{"compound": "Cd5SeTe4", "space_group": "Imm2, no. 44", "method": "r²SCAN", "lattice constant a [Å]": 4.580, "lattice constant b [Å]": 22.91, "lattice constant c [Å]": 6.458, "density [g/cm³]": 5.644, "mean distance to the nearest neighbour [Å]": 2.767}